Computed values

[N12] tetragonal Sc8CoAu5Cu2 intermetallic [I4/mmm] (remark: doubtful: it includes the strain energy of another functional's geometry): energy of mixing from Sc4Au3Cu and Sc4Co3Cu in the P4/mmm structure = 17.00 meV/atom